DFT-r2SCAN predicts that interstitial Si in beta-Si3N4 (P63/m) (in its lowest form at each charge) (remark: not checked against measurements) has a relaxation volume (charge state +2, electron reservoir at the VBM) of 4.5 Å3, a relaxation volume (charge state +2, electron reservoir at the CBM) of 9.2 Å3, a change in formation energy per unit tensile biaxial strain in the (001) plane for charge state +2 with the Fermi level at the valence band maximum of -211 meV/%, a strain derivative of the defect formation energy for uniaxial stress along [100] (tensile strain positive), charge state +2, E$_{F}$ at the VBM, minimum over defect orientations of -70 meV/% and a max. dE_f/dε over orientations (uniaxial stress ∥ [100], tensile ε > 0, q = +2, E$_{F}$ = E$_{VBM}$) of -49 meV/%.

DFT-HSE06 predicts that Cu on Mg's site in MgO (Fm-3m) (in its lowest form at each charge) (remark: not checked against measurements) has a relaxation volume in charge state 0 of 0.4 Å3.

DD-r2SCAN predicts that substitutional beryllium on the carbon site in 4H-silicon carbide (in its lowest form at each charge) (remark: the same atoms are lower as another defect; the spin is unsure; not checked against measurements) has a relaxation volume in charge state 0 of 9.3 Å3, a dE_f/dε for biaxial strain in the (001) plane, tension positive, q = 0 of -153 meV/% and a dE_f/dε (uniaxial stress ∥ [100], tensile ε > 0, q = 0) of -61 meV/%.

DFT-PBEsol predicts that tungsten at a substitutional site in alpha-cobalt (remark: the same calculation in RPBE missed its lab check) has a trace of the relaxation volume tensor of 3.4 Å3, a strain derivative of the formation energy under tensile biaxial strain in the (001) plane of -91 meV/% and a formation energy change per unit tensile strain under [100] uniaxial stress of -27 meV/%.

DFT-r2SCAN predicts that substitutional aluminum on the silicon site in niobium disilicide (P6$_{2}$22) has a relaxation volume in a 243-site supercell of 3.0 Å3, a shortest defect–Si distance of 2.57 Å and a net atomic charge of the Al defect atom from Bader analysis of 1.25 e.

RPBE gives substitutional palladium on the aluminum site in L12 scandium trialuminide (Pm$\bar{3}$m) (remark: not checked against measurements) a trace of the relaxation volume tensor of -1.1 Å3, a lower bound over defect orientations of the formation energy change per unit tensile biaxial strain in the (001) plane of -12 meV/%, a max. slope of formation energy vs. (001) in-plane biaxial tensile strain across orientational variants of the defect of 19 meV/%, a rate of change of the formation energy with uniaxial-stress tensile strain along [100], lowest value over orientations of -5 meV/% and a strain sensitivity of the defect formation energy under [100] uniaxial tensile stress, signed maximum over orientations of 21 meV/%.

DD-r2SCAN predicts that hydrogen at an interstitial site adjacent to substitutional titanium on the hafnium site in m-hafnia (in its lowest form at each charge) (remark: the pair may not be bound; not checked against measurements) has a relaxation volume (charge state -2, electron reservoir at the VBM) of 4.2 Å3 and a relaxation volume (charge state -2, electron reservoir at the CBM) of 1.7 Å3.

DD-r2SCAN predicts that a zinc–oxygen divacancy in IGZO (P2/m) (with its cations ordered, in its lowest form at each charge) (remark: not checked against measurements) has a relaxation volume in charge state 0 of -0.1 Å3, a dE_f/dε for biaxial strain in the (001) plane, tension positive, q = 0 of -114 meV/% and a dE_f/dε (uniaxial stress ∥ [100], tensile ε > 0, q = 0) of -74 meV/%.

DD-r2SCAN gives hydrogen at an interstitial site in zinc-blende SiGe (an ordered alloy, in its lowest form at each charge) (remark: not checked against measurements) a relaxation volume (charge state -1, electron reservoir at the VBM) of 1.7 Å3, a relaxation volume (charge state -1, electron reservoir at the CBM) of 4.4 Å3, a change in formation energy per unit tensile biaxial strain in the (001) plane for charge state -1 with the Fermi level at the valence band maximum of -12 meV/%, a strain derivative of the defect formation energy for uniaxial stress along [110] (tensile strain positive), charge state -1, E$_{F}$ at the VBM, minimum over defect orientations of -12 meV/% and a max. dE_f/dε over orientations (uniaxial stress ∥ [110], tensile ε > 0, q = -1, E$_{F}$ = E$_{VBM}$) of 1 meV/%.

DD-r2SCAN gives Rh on Ga's site in wurtzite GaN (P63mc) (in its lowest form at each charge) (remark: not checked against measurements) a relaxation volume in charge state 0 of 4.2 Å3, a dE_f/dε for biaxial strain in the (001) plane, tension positive, q = 0 of -159 meV/% and a dE_f/dε (uniaxial stress ∥ [100], tensile ε > 0, q = 0) of -54 meV/%.

DFT-r2SCAN gives substitutional zirconium on the aluminum site in alpha-aluminum oxide (R$\bar{3}$c) (in its lowest form at each charge) (remark: not checked against measurements) a relaxation volume (charge state +1, electron reservoir at the VBM) of 10.6 Å3, a relaxation volume (charge state +1, electron reservoir at the CBM) of 18.5 Å3, a change in formation energy per unit tensile biaxial strain in the (001) plane for charge state +1 with the Fermi level at the valence band maximum of -229 meV/% and a ∂E$_{form}$/∂ε for [100] uniaxial loading with free lateral relaxation, tensile strain positive, charge +1, Fermi energy at the VBM of -81 meV/%.

DFT-r2SCAN gives Cr on Si's site in Si2N2O (Cmc21) (in its lowest form at each charge) (remark: not checked against measurements) a relaxation volume (charge state -2, electron reservoir at the VBM) of 16.3 Å3 and a relaxation volume (charge state -2, electron reservoir at the CBM) of -5.0 Å3.

RPBE predicts that Mg on Ag's site in Ag (Fm-3m) (remark: the same calculation in PBEsol missed its lab check) has a trace of the relaxation volume tensor of 0.4 Å3, a strain derivative of the formation energy under tensile biaxial strain in the (111) plane of -2 meV/% and a formation energy change per unit tensile strain under [100] uniaxial stress of 0 meV/%.

DFT-r2SCAN gives substitutional germanium on the tantalum site in tantalum disilicide (P6$_{2}$22) a relaxation volume in a 243-site supercell of 4.9 Å3, a shortest defect–Si distance of 2.53 Å, a distance of the Ge defect atom from the centre of its site of 0.53 Å and a net atomic charge of the Ge defect atom from Bader analysis of -0.13 e.

DFT-r2SCAN predicts that a native silicon interstitial in silicon-I (in its lowest form at each charge) has a relaxation volume (charge state +2, electron reservoir at the VBM) of 12.1 Å3, a relaxation volume (charge state +2, electron reservoir at the CBM) of 6.5 Å3, a change in formation energy per unit tensile biaxial strain in the (001) plane for charge state +2 with the Fermi level at the valence band maximum of -93 meV/% and a ∂E$_{form}$/∂ε for [110] uniaxial loading with free lateral relaxation, tensile strain positive, charge +2, Fermi energy at the VBM of -43 meV/%.

DFT-r2SCAN gives interstitial H next to interstitial H in β-Ga2O3 (C2/m) (in its lowest form at each charge) (remark: the pair may not be bound; not checked against measurements) a relaxation volume (charge state +2, electron reservoir at the VBM) of 5.7 Å3, a relaxation volume (charge state +2, electron reservoir at the CBM) of 20.2 Å3, a change in formation energy per unit tensile biaxial strain in the (001) plane for charge state +2 with the Fermi level at the valence band maximum of -65 meV/% and a ∂E$_{form}$/∂ε for [100] uniaxial loading with free lateral relaxation, tensile strain positive, charge +2, Fermi energy at the VBM of -25 meV/%.

RPBE gives aluminum at a substitutional site in face-centered cubic rhodium metal (remark: the same calculation in PBEsol missed its lab check) a trace of the relaxation volume tensor of -0.2 Å3, a strain derivative of the formation energy under tensile biaxial strain in the (111) plane of 4 meV/% and a formation energy change per unit tensile strain under [100] uniaxial stress of 1 meV/%.

DFT-r2SCAN predicts that off-center Cl on the Al site in tetragonal VAl3 (I4/mmm) (the 4d Al site, D022 structure) (remark: it's magnetic in only some functionals) has a relaxation volume in a 256-site supercell of 9.0 Å3, a shortest defect–V distance of 2.39 Å and a distance of the Cl defect atom from the centre of its site of 0.73 Å.

DFT-HSE06 predicts that hydrogen at an interstitial site adjacent to substitutional gallium on the tin site in rutile tin dioxide (in its lowest form at each charge) (remark: not checked against measurements) has a relaxation volume in charge state 0 of -2.1 Å3, a dE_f/dε for biaxial strain in the (001) plane, tension positive, q = 0 of -3 meV/%, a dE_f/dε for uniaxial stress ∥ [100] (ε > 0 in tension, q = 0, min. over orientations) of -23 meV/% and a dE_f/dε for uniaxial stress ∥ [100] (ε > 0 in tension, q = 0, max. over orientations) of 22 meV/%.

r2SCAN (VASP) gives bismuth on an arsenic site at a coherent twin boundary (CTB) on (111) in boron arsenide (F$\bar{4}$3m) (a rotation twin, charge 0) a relaxation volume far from the fault of 11.7 Å3.

DFT-r2SCAN predicts that a missing aluminum atom in w-aluminum nitride (in its lowest form at each charge) (remark: not checked against measurements) has a relaxation volume (charge state -2, electron reservoir at the VBM) of 5.2 Å3, a relaxation volume (charge state -2, electron reservoir at the CBM) of -8.3 Å3, a change in formation energy per unit tensile biaxial strain in the (001) plane for charge state -2 with the Fermi level at the valence band maximum of -324 meV/%, a strain derivative of the defect formation energy for uniaxial stress along [100] (tensile strain positive), charge state -2, E$_{F}$ at the VBM, minimum over defect orientations of -137 meV/% and a max. dE_f/dε over orientations (uniaxial stress ∥ [100], tensile ε > 0, q = -2, E$_{F}$ = E$_{VBM}$) of -105 meV/%.

DD-r2SCAN gives hydrogen at an interstitial site in zinc-blende ZnSe (F$\bar{4}$3m) (in its lowest form at each charge) (remark: not checked against measurements) a relaxation volume (charge state -1, electron reservoir at the VBM) of 4.0 Å3, a relaxation volume (charge state -1, electron reservoir at the CBM) of -7.3 Å3, a (dE_f/dε_∥)_min over orientations, (001) biaxial strain, tension positive, q = -1, E$_{F}$ = E$_{VBM}$ of -17 meV/%, a maximum dE_f/dε over defect orientations for biaxial tensile strain in the (001) plane, q = -1, E$_{F}$ at the VBM of -7 meV/%, a strain derivative of the defect formation energy for uniaxial stress along [110] (tensile strain positive), charge state -1, E$_{F}$ at the VBM, minimum over defect orientations of -17 meV/% and a max. dE_f/dε over orientations (uniaxial stress ∥ [110], tensile ε > 0, q = -1, E$_{F}$ = E$_{VBM}$) of 10 meV/%.

r2SCAN (VASP) gives Ti_Ge at the (0001) I3 (T2) stacking fault in germanium (P6$_{3}$/mmc) (charge 0) a relaxation volume far from the fault of 7.3 Å3.

DFT-r2SCAN gives a native carbon interstitial adjacent to a native carbon interstitial in carbon (Fd$\bar{3}$m) (in its lowest form at each charge) a relaxation volume (charge state -1, electron reservoir at the VBM) of 21.3 Å3, a relaxation volume (charge state -1, electron reservoir at the CBM) of 20.5 Å3, a (dE_f/dε_∥)_min over orientations, (001) biaxial strain, tension positive, q = -1, E$_{F}$ = E$_{VBM}$ of -1312 meV/%, a maximum dE_f/dε over defect orientations for biaxial tensile strain in the (001) plane, q = -1, E$_{F}$ at the VBM of -761 meV/%, a strain derivative of the defect formation energy for uniaxial stress along [110] (tensile strain positive), charge state -1, E$_{F}$ at the VBM, minimum over defect orientations of -779 meV/% and a max. dE_f/dε over orientations (uniaxial stress ∥ [110], tensile ε > 0, q = -1, E$_{F}$ = E$_{VBM}$) of -254 meV/%.

DFT-r2SCAN predicts that substitutional fluorine on the ruthenium site in ruthenium monosilicide (Pm$\bar{3}$m) has a relaxation volume in a 216-site supercell of 0.1 Å3, a shortest defect–Si distance of 1.78 Å, a distance of the F defect atom from the centre of its site of 0.63 Å and a net atomic charge of the F defect atom from Bader analysis of -0.95 e.

DFT-PBEsol gives substitutional antimony on the silicon site in fluorite-type cobalt disilicide (remark: not checked against measurements) a trace of the relaxation volume tensor of 9.7 Å3, a strain derivative of the formation energy under tensile biaxial strain in the (001) plane of -92 meV/% and a formation energy change per unit tensile strain under [100] uniaxial stress of -29 meV/%.

DFT-r2SCAN gives a vacancy of Zn in zinc-blende ZnS (F-43m) (in its lowest form at each charge) (remark: not checked against measurements) a relaxation volume in charge state 0 of 0.6 Å3, a lowest (most negative or least positive) strain derivative of the formation energy among defect orientations, (001) biaxial tension, q = 0 of -39 meV/%, a largest (most positive or least negative) strain derivative of the formation energy among defect orientations, (001) biaxial tension, q = 0 of 71 meV/%, a dE_f/dε for uniaxial stress ∥ [110] (ε > 0 in tension, q = 0, min. over orientations) of -20 meV/% and a dE_f/dε for uniaxial stress ∥ [110] (ε > 0 in tension, q = 0, max. over orientations) of 65 meV/%.

DFT-PBEsol gives interstitial B in rutile GeO2 (P42/mnm) (in the lowest form on its migration path) (remark: not checked against measurements) a relaxation volume (charge state +3, electron reservoir at the VBM) of 9.5 Å3 and a relaxation volume (charge state +3, electron reservoir at the CBM) of 34.2 Å3.

DFT-HSE06 predicts that substitutional nitrogen on the oxygen site adjacent to substitutional aluminum on the zirconium site in HZO (Pc) (an ordered alloy, in its lowest form at each charge) (remark: not checked against measurements) has a relaxation volume (charge state +1, electron reservoir at the VBM) of 1.3 Å3 and a relaxation volume (charge state +1, electron reservoir at the CBM) of 3.0 Å3.

DFT-r2SCAN predicts that aluminum vacancy (Va$_{Al}$) diffusion in vanadium aluminum carbide (P6$_{3}$/mmc) (self-diffusion) has a relaxation volume Ω$_{rel}$ of the lowest-energy state of -1.1 Å3 and a defect relaxation volume in the saddle-point configuration of 0.9 Å3.

DFT-r2SCAN gives substitutional titanium on the ruthenium site in ruthenium aluminide (Pm$\bar{3}$m) a relaxation volume in a 216-site supercell of 5.2 Å3, a shortest defect–Al distance of 2.74 Å and a net atomic charge of the Ti defect atom from Bader analysis of 1.24 e.

DFT-r2SCAN gives B trapped at a vacancy of W in WSi2 (I4/mmm) (B next to 4 Si and 3 W) (remark: rough, from a coarse k-mesh) a trace of the relaxation volume tensor of 4.4 Å3.